Simulation summary

| formula | system | functional | remark | vacancy exchange barrier with a neighboring W vacancy [eV] |
|---|---|---|---|---|
| Si_W substitutional defect in amorphous W39Si23N38 | site average | r²SCAN | not checked against measurements; a learned potential made the glass; sites were chosen for an easy hop of the host's atom | 0.71 |